{"compound": "cobalt chromium oxide CoCr2O6", "space_group": "#136", "method": "r²SCAN+U", "ΔH_f [eV atom⁻¹]": -1.68}
{"compound": "palladium indium boride Pd6In2B", "space_group": "#139", "method": "r2SCAN meta-GGA", "ΔH_f [eV atom⁻¹]": -0.46}